DFT results

HSE06 run on Y2Ir4CoSi3 (space group P-4m2) finished: N(E) within ~0.4 eV of E_F = 0.386 states/eV per atom, spin polarization near the Fermi level = -1.41 %, maximum site-projected spin moment = 2.222 μ_B
OFR2 run on Mg8AuAl2 (space group Immm) finished: N(E) within ~0.4 eV of E_F = 0.338 states/eV per atom